First-principles data

Compound  Symmetry  Theory  Remark  E_form [eV per atom]
VB3  C2/m  PET-OMat-S (machine-learned potential)  -  -0.5
CoAuSn4  P4/mmm  r2SCAN  -  0.0
CsLi3Br4  Pm-3m  PBEsol  -  -1.4
ZrNbAs  I4/mmm  TM  -  -1.0
Ta2W5  I4/mmm  HSE06  -  -0.1
Ba4SSe3  P4/mmm  PBEsol  -  -2.1
CaAg2Ga3  P6/mmm  HSE06  doubtful: it includes the strain energy of another functional's geometry  -0.3
Zn4Al3GaP4O4  P1  PBEsol  -  -1.0